Compound, Space group, Theory, Remark, Result
GaCsSBr2, "Pca21, orthorhombic", HSE06, -, calculated lowest direct bandgap 4.40 eV
LiCs2F3, "Cmcm, orthorhombic", HSE06, -, calculated lowest direct bandgap 7.74 eV
Sr2H2S3, "P-3m1, trigonal", HSE06+D3, -, calculated lowest direct bandgap 4.30 eV; mass density 2.87 g cm⁻³; formation energy ΔEcp relative to the most competing phases 75 meV atom⁻¹
Li2SeCl6, "P-31m, trigonal", HSE06, -, calculated lowest direct bandgap 3.61 eV
In3CuPb2S7, "Cm, monoclinic", HSE06, -, calculated lowest direct bandgap 1.79 eV
Sc2KF7, "Cmmm, orthorhombic", HSE06, -, calculated lowest direct bandgap 8.39 eV
ThK2Sb2, "P-3m1, trigonal", r²SCAN+rVV10, -, calculated lowest direct bandgap 1.32 eV
UO2Br2, "Cmmm, orthorhombic", HSE06, -, calculated lowest direct bandgap 3.21 eV
Na3Hg6Sn4F23, P1, HSE06, -, calculated lowest direct bandgap 3.61 eV
NbCa3LiN4, "C2/c, monoclinic", HSE06, -, calculated lowest direct bandgap 2.35 eV
TiBa2O4, "Cmcm, orthorhombic", HSE06, -, calculated lowest direct bandgap 3.84 eV
LiY3SiSe6S, P63, HSE06, -, calculated lowest direct bandgap 2.89 eV
PaSbO4, "Cm, monoclinic", r2SCAN, -, calculated lowest direct bandgap 2.48 eV
CsRb(BH4)2, R-3m, HSE06, -, calculated lowest direct bandgap 7.01 eV
CrS, C2/c, r2SCAN, -, calculated lowest direct bandgap 0.24 eV
LiNbO3-type NiPbO3, -, r²SCAN+U, -, calculated lowest direct bandgap 0.52 eV
CsSbS2, C2/c, HSE06, -, calculated lowest direct bandgap 2.62 eV
PtS2, "P63mc, hexagonal", HSE06, -, calculated lowest direct bandgap 1.90 eV
MgCuCsTe2, "P3m1, trigonal", HSE06, -, calculated lowest direct bandgap 1.77 eV
K3TbF6, R3, HSE06, 4f levels left out, calculated lowest direct bandgap 8.53 eV
Sb2OF4, "Cm, monoclinic", HSE06, -, calculated lowest direct bandgap 5.92 eV
ZrBa2SeS3, "Immm, orthorhombic", HSE06, -, calculated lowest direct bandgap 1.38 eV
CaZnGeO4, I-4, HSE06, -, calculated lowest direct bandgap 4.80 eV
ZnSe7, "C2, monoclinic", HSE06, -, calculated lowest direct bandgap 2.23 eV